Computed values

Task: estimate the HSE06 on r2SCAN geometries result for an O atom (bonded to 3 Ga at 1.82 to 1.91 Å) in amorphous GaZnO_x (Ga/Zn = 5/1) (quenched structure 5, no defects) (remark: such values missed their lab check; a learned potential made the glass).
Answer: quadrupole coupling C_Q of ¹⁷O 6.27 MHz

Task: estimate the HSE06 on r2SCAN geometries result for an O atom (of a hydroxyl; neighbours Zn at 1.97 Å (which has 4 O), In at 2.14 Å (5 O), In at 2.55 Å (6 O); H at 0.974 Å; 0.97 Å from the defect) at interstitial H (charge +1; as a hydroxyl; nearest metals Zn at 2.3 Å, Ga at 2.6 Å, In at 2.6 Å, In at 2.7 Å and Ga at 2.9 Å) in amorphous In-Ga-Zn-O (In:Ga:Zn = 2:3:1) (remark: such values missed their lab check; a learned potential made the glass).
Answer: quadrupole coupling C_Q of ¹⁷O -4.41 MHz and field-gradient asymmetry η 0.63

Q: What does r²SCAN give for an O atom (bonded to 3 Ga; 3.77 Å from the defect) at interstitial H (charge +1; as a hydroxyl; nearest metals Ga at 2.4 Å, In at 2.8 Å, Ga at 2.8 Å, Ga at 3.0 Å and In at 3.1 Å) in amorphous In-Ga-Zn-O (In:Ga:Zn = 1:4:1) (remark: such values missed their lab check; a learned potential made the glass)?
A: The quadrupole coupling C_Q of ¹⁷O is 5.00 MHz and the field-gradient asymmetry η is 0.53.

Task: estimate the LAK on r2SCAN geometries result for an O atom (bonded to 1 Ga and 2 Zn; 3.29 Å from the defect) at an O vacancy holding one H (charge -1; as H on metal; the missing O was bonded to 4 Zn; nearest metals Zn at 1.7 Å, Zn at 2.0 Å, Zn at 2.3 Å, Zn at 2.7 Å and Zn at 3.3 Å) in amorphous GaZnO_x (Ga/Zn = 1/2) (remark: such values missed their lab check; a learned potential made the glass; it may ionize in a larger cell; metals trap two of the electrons, and in HSE06 such forms are almost never as stable as charge +1; includes a lasting rearrangement of the glass).
Answer: quadrupole coupling C_Q of ¹⁷O 4.73 MHz